Computed values

At the r²SCAN level, rhombohedral TiAl5 in R-3c, #167 shows a resistivity from phonons at 300 K (in the basal plane) of 33.26 μΩ cm, a resistivity from phonons at 300 K (along c) of 53.66 μΩ cm, an electron-phonon coupling constant λ of 0.521 and an electrons' mean free path at 300 K of 4.777 nm.
At the r²SCAN level, Ti4SbN2S in P-6m2 shows a resistivity from phonons at 300 K (in the basal plane) of 29.65 μΩ cm, a resistivity from phonons at 300 K (along c) of 41.92 μΩ cm, an electron-phonon coupling constant λ of 0.511 and an electrons' mean free path at 300 K of 4.938 nm.